DFT results

## an O vacancy near the interface of amorphous SiO2 on amorphous InGaZnO4, 0.1 Å into the amorphous SiO2 from interface 2
HISS results
remark: one site in one model; a nearby site is lower; a lower state of another sort isn't counted; the same calculation in HSE06 missed its lab check
+2/0 trap level above the valence band edge of amorphous InGaZnO<sub>4</sub>: 2.63 eV